trigonal CaGeSeO6 [P312], evaluated at temperature T = 300 K
functional: DFT (r2SCAN)
frequency ω at which the normalized cumulative κL of 100 nm grains reaches 50%: 115 cm⁻¹
frequency ω at which the normalized cumulative κL of 100 nm grains reaches 90%: 272 cm⁻¹

tetragonal MgHfN2 [I4_1/amd], evaluated at temperature T = 600 K
functional: DFT (r2SCAN)
frequency ω at which the normalized cumulative κL of 100 nm grains reaches 50%: 99 cm⁻¹
frequency ω at which the normalized cumulative κL of 100 nm grains reaches 90%: 447 cm⁻¹

Rh2UO6 [P42/mnm], at 600 K
functional: DFT (r2SCAN)
frequency ω at which the normalized cumulative κL of 100 nm grains reaches 50%: 89 cm⁻¹
frequency ω at which the normalized cumulative κL of 100 nm grains reaches 90%: 233 cm⁻¹

orthorhombic Cu2OCl2 [Fddd], evaluated at temperature T = 600 K
functional: DFT (r2SCAN)
frequency ω at which the normalized cumulative κL of 100 nm grains reaches 50%: 54 cm⁻¹
frequency ω at which the normalized cumulative κL of 100 nm grains reaches 90%: 198 cm⁻¹

rhombohedral MnTi(BO3)2 [R-3], evaluated at temperature T = 600 K
functional: r2SCAN+U
frequency ω at which the normalized cumulative κL of 100 nm grains reaches 50%: 122 cm⁻¹
frequency ω at which the normalized cumulative κL of 100 nm grains reaches 90%: 373 cm⁻¹

monoclinic strontium sulfite [P2_1/m], evaluated at temperature T = 600 K
functional: DFT (r2SCAN)
frequency ω at which the normalized cumulative κL of 100 nm grains reaches 50%: 74 cm⁻¹
frequency ω at which the normalized cumulative κL of 100 nm grains reaches 90%: 206 cm⁻¹

clinopyroxene zinc metasilicate, evaluated at temperature T = 300 K
functional: DFT (r2SCAN)
frequency ω at which the normalized cumulative κL of 100 nm grains reaches 50%: 117 cm⁻¹
frequency ω at which the normalized cumulative κL of 100 nm grains reaches 90%: 494 cm⁻¹

tetragonal Ca3Ta2O8 [I4_1/a], evaluated at temperature T = 300 K
functional: DFT (r2SCAN)
frequency ω at which the normalized cumulative κL of 100 nm grains reaches 50%: 53 cm⁻¹
frequency ω at which the normalized cumulative κL of 100 nm grains reaches 90%: 271 cm⁻¹

K5La4Si4O16F [I-4], at 300 K
functional: DFT (r2SCAN)
frequency ω at which the normalized cumulative κL of 100 nm grains reaches 50%: 53 cm⁻¹
frequency ω at which the normalized cumulative κL of 100 nm grains reaches 90%: 193 cm⁻¹

rhombohedral MgMn2(BO3)2 [R-3], evaluated at temperature T = 600 K
functional: r2SCAN+U
frequency ω at which the normalized cumulative κL of 100 nm grains reaches 50%: 91 cm⁻¹
frequency ω at which the normalized cumulative κL of 100 nm grains reaches 90%: 403 cm⁻¹

monoclinic holmium oxysulfate [C2/c], evaluated at temperature T = 300 K
functional: DFT (r2SCAN)
frequency ω at which the normalized cumulative κL of 100 nm grains reaches 50%: 91 cm⁻¹
frequency ω at which the normalized cumulative κL of 100 nm grains reaches 90%: 433 cm⁻¹

tetragonal SrMn2As2 [I4/mmm], evaluated at temperature T = 600 K
functional: DFT (r2SCAN)
frequency ω at which the normalized cumulative κL of 100 nm grains reaches 50%: 64 cm⁻¹
frequency ω at which the normalized cumulative κL of 100 nm grains reaches 90%: 191 cm⁻¹